With DFT-r2SCAN, we obtain for Ca3Au2Ga7 [R-3m] a total DOS at the Fermi energy calculated with SOC of 0.35 per eV per atom.
Calculations on YPtAu2 [Cmcm] with DFT-r2SCAN yield a total DOS at the Fermi energy calculated with SOC of 0.33 per eV per atom.
Calculations on Ta6GaAl [R-3] with DFT-r2SCAN yield a total DOS at the Fermi energy calculated with SOC of 1.03 per eV per atom.
With DFT-r2SCAN, we obtain for SnIn2Rh3Y3 [Amm2] a total DOS at the Fermi energy calculated with SOC of 0.61 per eV per atom.
With DFT-r2SCAN, we obtain for Ir6NiCo5 [Immm] a total DOS at the Fermi energy calculated with SOC of 0.79 per eV per atom and a cohesive energy including spin-orbit coupling of 5.45 eV atom⁻¹.
With DFT-r2SCAN, we obtain for SnAlAg2S4 [I-4] a total DOS at the Fermi energy calculated with SOC of 0.16 per eV per atom.
Calculations on IrRh6Sc [P4/mmm] with DFT-r2SCAN yield a total DOS at the Fermi energy calculated with SOC of 1.02 per eV per atom and a cohesive energy including spin-orbit coupling of 5.55 eV atom⁻¹.
With DFT-r2SCAN, we obtain for Au2Pd5Mn [I4/mmm] a total DOS at the Fermi energy calculated with SOC of 0.59 per eV per atom.